amorphous HfO2 with 6.7 F per nm², surface Hf atom (bonded to 3 O and 3 F, and to F of the adsorbate; 2.7 Å below the adsorbate-free surface's top heavy atom) beside intact adsorbed XeF2, coverage 0.84 per nm²
functional: PBEsol ΔSCF on r²SCAN+rVV10 geometries
remark: its lab check passed, but had no case like this; one small patch, and a learned potential made the glass; the surface is metastable, as it has a lower form; its calibration, in a metal, may not carry over; at best metastable, as a reacted form is lower; less sure for a transition metal in a compound
Hf 4f7/2 binding energy (referenced to the vacuum level of the adsorbate-free surface, calibrated to one measured line): 22.34 eV